Calculated properties

## In₂GaSb₃(112̄0) slab (space group P3m1), 6.8 Å film
GGA-PBEsol results
surface formation energy: 0.5 J m⁻²